DFT results

Within r²SCAN on r²SCAN+rVV10 geometries, a surface Ni atom (bonded to 6 Al and 4 Ni, and to Si of the adsorbate; 0.1 Å below the adsorbate-free surface's top heavy atom) beside reacted SiCl4 (split into Cl3Si (on Al and Ni) and Cl (on Al and Ni)) on bare NiAl(110) (coverage 1.08 per nm²) (remark: other products may be lower) is found to have a Bader charge of Ni (ground state) of -1.90 e and a Bader charge of Ni (with the core hole, counting its charge) of -1.09 e. Within ωB97M-V//ωB97X-D3(BJ), the gas-phase dissociation GeH(OMe)⁻ → Ge(OMe) + H⁻ (remark: not checked against measurements) is found to have a dissociation energy at 0 K of 2.71 eV. the gas-phase abstraction Rh(acac)3 + H → Rh(CH3C(O)CHC(CH2)O)(acac)2 + H2 (acac: acetylacetonate) was studied in ωB97M-V//ωB97X-D3(BJ) (remark: this method missed its lab check on transition metals' reaction enthalpies), where its reaction enthalpy at 298 K equals -34.0 kJ/mol, its Gibbs energy of reaction at 100 °C and 1 bar equals -44.7 kJ/mol, its Gibbs energy of reaction at 200 °C and 1 bar equals -48.1 kJ/mol, its Gibbs energy of reaction at 300 °C and 1 bar equals -51.8 kJ/mol and its Gibbs energy of reaction at 400 °C and 1 bar equals -55.5 kJ/mol. the gas-phase ion-pair formation e⁻ + TiCl3(OEt) → TiCl3⁻ + OEt⁺ (rearranged) + e⁻ was studied in B2GP-PLYP-D3(BJ)//ωB97X-D3(BJ) (remark: not checked against measurements), where its thermochemical threshold energy at 0 K equals 8.61 eV. Within LAK on r²SCAN geometries, a Ga atom (bonded to 4 O; 2.76 Å from the defect) at interstitial H (charge -1; as H on metal; nearest metals Ga at 1.8 Å, In at 2.0 Å, Ga at 2.8 Å, Ga at 3.0 Å and Ga at 3.2 Å) in a-InGaZnO (In:Ga:Zn = 2:3:1) (remark: such values missed their lab check; a learned potential made the glass; usually not the lowest form at this charge) is found to have a quadrupole coupling C_Q of ⁷¹Ga of 18.8 MHz. Within DD-PBE0 on r²SCAN geometries, an extra Ni atom in hydrogenated amorphous silicon carbonitride (SiCN:H) with 39% H (Fermi level at mid-gap) (remark: not checked against measurements; the glass is a bond-switching model) is found to have a most stable charge state of 0.00 e. gaseous TiCl3 (name: titanium trichloride) was studied in ωB97X-D3(BJ), where its harmonic wavenumber (mode 1 of 6 in ascending order) equals 86 cm-1, its harmonic wavenumber (mode 2 of 6 in ascending order) equals 101 cm-1, its harmonic wavenumber (mode 3 of 6 in ascending order) equals 101 cm-1, its harmonic wavenumber (mode 4 of 6 in ascending order) equals 376 cm-1, its harmonic wavenumber (mode 5 of 6 in ascending order) equals 512 cm-1 and its harmonic wavenumber (mode 6 of 6 in ascending order) equals 512 cm-1. Within scalar-relativistic r²SCAN, the Al–Nb pair (neutral atoms, isolated) (zero of energy at infinitely separated atoms, lowest electronic state obtained) (remark: not checked against measurements) is found to have an interaction energy (1.1 Å apart) of 68.27 eV, an interaction energy (1.2 Å apart) of 44.30 eV, an interaction energy (1.3 Å apart) of 28.84 eV, an interaction energy (1.4 Å apart) of 18.91 eV, an interaction energy (1.5 Å apart) of 12.13 eV and an interaction energy (1.6 Å apart) of 7.615 eV. Within rev-vdW-DF2, gaseous Zn2(C10H24N3O)2(Me)2 in the saturated vapor over solid Zn2(C10H24N3O)2(Me)2 (C10H24N3O has SMILES CN(C)CC([O-])(CN(C)C)CN(C)C) (molecular crystal, space group P21/c, Z = 2 in the primitive cell) (remark: this method missed its lab check on differences between like compounds; melting and decomposition are ignored; this method overstates metal-organics' vapor pressures, on average over tenfold; this functional's sublimation energies depend on the pseudopotentials) is found to have a mole fraction (at the temperature where the vapor pressure is 1 Torr) of 0.11. La-substituted wurtzite AlN (8.33% cation-site substitution) ((0001) film, in-plane biaxial strain -3%, a single quasi-random Al44La4N48 configuration) was studied in r²SCAN (remark: the same calculation in r2SCAN+rVV10 missed its lab check), where its electromechanical coupling kt² equals 2.4 %. Within r²SCAN on HSE06 geometries, an Al_Ti center in rutile titania (charge +1, spin 1, about Cs symmetry, nucleus: O with 1 Al at 1.95 Å and 2 Ti at 2.15 Å, with the most spin, mean of 2 alike) (remark: in a test radical the isotropic part was over 25% off the all-electron value) is found to have an isotropic ¹⁷O hyperfine coupling a of -48.5 MHz and an axial ¹⁷O hyperfine coupling b (A∥ = a + 2b) of -59.8 MHz. Within RPBE on rescaled r²SCAN geometries, a freestanding 1.86-nm-thick (111)-oriented thin film of cubic copper (Fm-3m, #225) (9 layers of atoms, upper face decorated with ordered hydrogen adatoms (9 nm⁻²), J ∥ [10-1], T = 300 K) (remark: not checked against measurements) is found to have a ballistic conductance per width of 18.7 G₀/nm, a ballistic conductance per cross-sectional area of 0.757 ×10¹⁵ S/m², a ratio to the bulk's ballistic conductance per area of 0.677, a ratio to the bulk's conductivity (at the same constant relaxation time) of 0.507 and a ratio to the clean film's ballistic conductance (along the same crystal direction) of 0.671. Within optB88-vdW//rev-vdW-DF2, the reaction Ni(CH2CHCH2)2(g) + 6 SiH2Cl2(g) → NiSi2(s) + 4 SiHCl3(g) + 2 CH3CHCH2(g) + 3 H2(g) (remark: this method missed its lab check, putting depositions too far uphill) is found to have an electronic reaction energy of -2.89 eV, a reaction free energy with each gas at 1 bar (200 °C) of -3.79 eV, a reaction free energy with each gas at 1 bar (300 °C) of -3.98 eV and a reaction free energy with each gas at 1 bar (400 °C) of -4.18 eV. Ge-substituted Pca2₁ ZrO2, 6.25% of cation sites (in-plane cell vectors of the polar phase's (001) plane scaled by -3% biaxial strain, own orientation of lowest energy, one special quasi-random Zr30Ge2O64 cell) was studied in GGA-PBEsol (remark: not checked against measurements), where its energy relative to the polar Pca21 film equals -50.9 meV per formula unit. The reaction Al-O + H2O → Al-OH + H-O of one molecule with one Al-O bond in a-Al3O3N (one 1.74 Å Al-O bond singled out for a low TS, attacked Al center bearing 3 O and 1 N, outgoing O attached to 3 Al with its other bonds 117° and 126° from the one that breaks) was studied in PBE0-D3(BJ) on r²SCAN+rVV10 geometries (remark: barely checked against measurements; a learned potential made the glass; other bonds change too; probably about 0.2 eV too low, to judge by coupled cluster on molecules; the search is unsure in glasses with a metal; the attacked bond doesn't fully break), where its transition-state energy (relative to the free gas and the empty glass) equals 0.28 eV. The reaction Ru(tmm)(CO)3 → C7H5O3Ru* + H* (by C-H scission; Ru(tmm)(CO)3 = tricarbonyl(trimethylenemethane)ruthenium) at a full inhibitor layer of bis(dimethylamino)dimethylsilane (bound by SiMe2(NMe2)2 → SiC6H17N2* + ½ H2; 2.0 per nm²) on bare Mo(110) slab (1.54 nm² surface unit cell) was studied in rev-vdW-DF2//r²SCAN+rVV10 (remark: not checked against measurements; an unconfirmed saddle; the inhibitors move aside, over an unknown barrier), where its transition-state energy (relative to the separated reactants) equals -0.28 eV and its shift of the transition-state energy by the inhibitor (inhibited less uninhibited surface, each at its best site) equals 4.33 eV. InAs (F-43m) with Ge on 3.7% of the In sites (6.6×10²⁰ cm⁻³) (periodic array of neutral dopants, at the undoped r2SCAN+rVV10 lattice, no spin-orbit coupling) was studied in TASK on r²SCAN geometries (remark: not checked against measurements; its carriers are neither clearly free nor bound), where its shift of the valence band edge on doping (aligned at the host's cores) equals -0.037 eV, its spectral weight kept by the valence band edge equals 99 % and its share of the valence band edge on Ge equals 0.3 %. A C_O-H_i pair in monoclinic HZO (Pc, #7) (polar orthorhombic phase, Hf and Zr in alternate (001) planes, charge -3, on the O site with 2 Hf at 2.13 to 2.25 Å and 2 Zr at 2.13 to 2.26 Å, atom: Hf with 1 H at 2.03 Å, 1 C at 2.10 Å and 6 O at 2.11 to 2.50 Å, 2.0 Å from the defect) was studied in PBEsol ΔSCF on r²SCAN geometries (remark: such values missed their lab check, which had only other elements; the frozen core may make Hf's shifts 10 to 20% too large), where its core-level Hf 4f binding-energy shift (relative to the perfect crystal) equals -1.37 eV. a free-standing (111) slab of nonpolar orthorhombic (Pbcn) ZrO2 with 8 cation layers (Miller indices referred to a 5.0 × 5.6 × 5.2 Å cell, clean surface) was studied in r²SCAN+rVV10 (remark: not checked against measurements; the Pbcn crystal isn't quite a minimum; it may have no barrier to the lower form; only metastable), where its spacing between cation layers 1 and 2 (counted from the surface, mean of both faces) equals 3.047 Å, its spacing between cation layers 2 and 3 (counted from the surface, mean of both faces) equals 3.050 Å, its spacing between cation layers 3 and 4 (counted from the surface, mean of both faces) equals 3.042 Å and its spacing between cation layers 4 and 5 (counted from the surface, mean of both faces) equals 3.042 Å. Within r²SCAN, an O vacancy binding two H atoms in amorphous In-Ga-Zn-O (In:Ga:Zn = 2:1:1) (per-site values, averaged) (remark: a learned potential made the glass; not checked against measurements; the RPA puts such levels lower in energy) is found to have a transition level below conduction band (+2/0) of -0.81 eV and a transition level below conduction band (+2/0, after any downhill hop at each charge) of -0.75 eV. Within r²SCAN+rVV10//rev-vdW-DF2, the reaction AlH(CH3)2F* + TaF4* → Al(CH3)2F* + TaHF4* on Al-terminated Al3Ta(110) (remark: the same calculation in rev-vdW-DF2 missed its lab check; no saddle, as the path falls straight to the products) is found to have an energy of the proposed path's top above the separately adsorbed reactants of 0.20 eV. Within transition-state theory on rev-vdW-DF2//r²SCAN+rVV10, the reaction Br* + H* → HBr(g) (recombinative desorption) at two bonded surface atoms (Ge-Br and Ge-H) on otherwise H-covered Ge(110) (1.36 nm² cell) (remark: r2SCAN+rVV10 missed its lab check on barriers; the products lie above the transition state) is found to have a log10 of the rate constant of crossing the barrier in s⁻¹ (300 °C) of -1.2, a log10 of the rate constant of crossing the barrier in s⁻¹ (400 °C) of 1.0 and a log10 of the rate constant of crossing the barrier in s⁻¹ (500 °C) of 2.6. the vapor-phase ligand metathesis of SiH2Cl2 with SiH2I2 giving SiHCl2I and SiH3I was studied in transition-state theory with Eckart tunneling on PW6B95-D3(BJ)//ωB97X-D3(BJ) (remark: not checked against measurements), where its log10 of the rate constant in cm³ molecule⁻¹ s⁻¹ (100 °C, high-pressure limit) equals -37.2, its log10 of the rate constant in cm³ molecule⁻¹ s⁻¹ (200 °C, high-pressure limit) equals -32.4, its log10 of the rate constant in cm³ molecule⁻¹ s⁻¹ (300 °C, high-pressure limit) equals -29.3 and its log10 of the rate constant in cm³ molecule⁻¹ s⁻¹ (400 °C, high-pressure limit) equals -27.1. A Zn atom (neighbours O at 1.91, 1.94, 2.00 and 2.13 Å; nearest metal Zn at 2.77 Å; 5.2 Å from the defect) at an O vacancy (charge +1; the missing O was bonded to 1 Ga and 3 Zn; nearest metals Ga at 1.9 Å, Zn at 2.5 Å, Zn at 2.6 Å, Zn at 2.7 Å and Ga at 3.6 Å) in amorphous gallium zinc oxide with an atomic Ga:Zn ratio of 1:1 was studied in LAK on r²SCAN geometries (remark: not checked against measurements; a learned potential made the glass; the isotropic part lacks core polarization; this form is never the stable one in HSE06), where its isotropic ⁶⁷Zn hyperfine coupling equals 8.1 MHz, its principal ⁶⁷Zn hyperfine value (smallest in size) equals 7.3 MHz, its principal ⁶⁷Zn hyperfine value (middle in size) equals 7.6 MHz and its principal ⁶⁷Zn hyperfine value (largest in size) equals 9.5 MHz. Within HSE06 on r²SCAN geometries, a Zn atom (bonded to 4 O; 2.67 Å from the defect) at interstitial H (charge -1; as H on metal; nearest metals Ga at 1.6 Å, Ga at 1.9 Å, Ga at 2.6 Å, Zn at 2.7 Å and Zn at 3.2 Å) in amorphous gallium zinc oxide with an atomic Ga:Zn ratio of 2:1 (remark: such values missed their lab check; a learned potential made the glass; usually not the lowest form at this charge) is found to have a quadrupole coupling C_Q of ⁶⁷Zn of 15.7 MHz. A C atom (bonded to 3 H and C) of gaseous ethyldimethylamine (NEtMe2) (isolated-molecule calculation) was studied in RPBE ΔSCF on r²SCAN+rVV10 geometries, where its core-level C 1s binding energy (from the vacuum level, calibrated to one measured line) equals 290.47 eV and its core-level C 1s binding-energy shift (relative to C bonded to 4 H in gaseous CH4) equals -0.37 eV. the gas-phase dissociation GaMe(SiMe3) → GaMe + SiMe3 was studied in B2GP-PLYP-D3(BJ)//ωB97X-D3(BJ) (remark: not checked against measurements), where its bond dissociation energy at 0 K equals 1.27 eV. dissociation of adsorbed CH3CH2C into adsorbed CH3CHC and an adsorbed H atom on Si-terminated IrSi(011) (axes b < a < c) was studied in RPBE//rev-vdW-DF2 (remark: not checked against measurements), where its reaction energy (each species adsorbed separately) equals 0.06 eV. InGaZnO4 (R3m) with Nb on 25% of the Zn sites (3.1×10²¹ cm⁻³) (crystal with Ga and Zn in separate layers, periodic array of neutral dopants, at the undoped r2SCAN lattice, no spin-orbit coupling) was studied in LAK on r²SCAN geometries (remark: not checked against measurements), where its dopant scattering potential for electrons (rms matrix element times cell volume, between states 1.12 Å⁻¹ apart and 2.69 eV from the band edge) equals 20 eV Å³. Within DD-PBE0 on r²SCAN geometries, an extra La atom in organosilicate glass (SiCOH) with one methyl group to three Si (charge +2, Fermi level at mid-gap, mean over cells' lowest sites) (remark: not checked against measurements; the glass is a bond-switching model) is found to have a solution energy (against a free La atom) of -4.72 eV. Within r²SCAN+rVV10 in VASP, butanal adsorbed on hydroxylated monoclinic HfO2(-111), with 2.3 terminal OH and 2.3 bridging OH per nm² (coverage 0.76 per nm², intact) (remark: not checked against measurements; a bond of the surface opens) is found to have an adsorption energy (negative if bound) of -1.57 eV. Within PBE0-D3(BJ)//ωB97X-D3(BJ), the gas-phase ion-pair formation e⁻ + Si(NMe2)2(OEt) → Si(NMe2)2⁺ + OEt⁻ + e⁻ (remark: not checked against measurements) is found to have a thermochemical threshold energy at 0 K of 8.72 eV.